Simulation summary

- anatase TiO₂ (space group I4₁/amd, no. 141), substitutional vanadium on the titanium site, total magnetic moment 1 μB for q = 0 and 2 μB for q = -1: HSE06 generalised configuration coordinate offset ΔQ between the 0 and -1 charge states 1.58 amu^½ Å, max. atomic displacement, 0/-1 0.11 Å
- ordered Hf₀.₅Zr₀.₅O₂ (space group Pc, no. 7), Vac_O-Y_Zr associate, 1Hf+2Zr-coordinated O site (mean 2.11 Å), net spin polarization 1 μB in the +2 charge state and 0 μB in the +1 charge state: r2SCAN (remark: one charge would lose its carrier to a band) generalised configuration coordinate offset ΔQ between the +2 and +1 charge states 2.67 amu^½ Å, max. atomic displacement, +2/+1 0.18 Å